DFT-r2SCAN run on YScB8 in #127 finished: shear modulus μ = 125 GPa, Young's modulus (Y) = 306 GPa
DFT-r2SCAN run on Li3CaF5 in Cmcm finished: shear modulus μ = 42 GPa, Young's modulus (Y) = 106 GPa
DFT-r2SCAN run on GdPt2Si2 in #129 finished: shear modulus μ = 45 GPa, Young's modulus (Y) = 124 GPa
DFT-PBE run on Ti2Ga in #194 finished: shear modulus μ = 62 GPa, Young's modulus (Y) = 160 GPa